Calculated properties

Ge3Si2C in I-4m2; MACE-MPA-0 (machine-learned potential); elastic stiffness c44: 61.13 GPa; Poisson's ratio (Voigt–Reuss–Hill average): 0.324; Vickers hardness (empirical model): 5.960 GPa; polycrystalline longitudinal sound velocity: 5.845 km/s; vt (polycrystal): 2.982 km/s; Debye temperature derived from elastic moduli: 380.7 K
Nb-Rh-In compound NbRh3In2 in P4/mmm; MACE-MPA-0 (machine-learned potential); elastic stiffness c44: 75.52 GPa; Poisson's ratio (Voigt–Reuss–Hill average): 0.322; polycrystalline longitudinal sound velocity: 4.728 km/s; vt (polycrystal): 2.421 km/s; Debye temperature derived from elastic moduli: 315.7 K
Ca2PdIn in P4/mmm; PET-OMat-S (machine-learned potential) (remark: doubtful: it relaxed to a cell whose proportions differ from the given one's by over 8%); elastic stiffness c44: 20.65 GPa; Poisson's ratio (Voigt–Reuss–Hill average): 0.291; polycrystalline longitudinal sound velocity: 3.751 km/s; vt (polycrystal): 2.035 km/s; Debye temperature derived from elastic moduli: 230.3 K
YLaPS in R3m; MACE-MPA-0 (machine-learned potential); elastic stiffness c44: 60.66 GPa; Poisson's ratio (Voigt–Reuss–Hill average): 0.251; polycrystalline longitudinal sound velocity: 5.362 km/s; vt (polycrystal): 3.093 km/s; Debye temperature derived from elastic moduli: 353.4 K